Within HSE, Ba2(OH)2IBr [P3m1, #156] is found to have a calculated energy gap of 4.75 eV.

Co2Te3 [R-3c, #167] was studied in HSE, where its calculated energy gap equals 0.00 eV.

Within r²SCAN+rVV10, C15H12MoN2O6 [P-1, #2] is found to have a calculated energy gap of 1.29 eV.

Li4(O2)9 [P21/c] was studied in HSE, where its calculated energy gap equals 0.94 eV.